First-principles data

formula, space group, system, functional, remark, Rb vacancy migration barrier along the lowest-energy path [eV]
cubic rubidium hexachlorostannate, No. 225, "ion: Rb, by: vacancy, directions: 1", "r2SCAN+rVV10 (on a learned potential's structures, which DFT didn't relax again where its forces were small, with any size correction from that potential's own relaxations)", here with no correction for the supercell's size, 1.34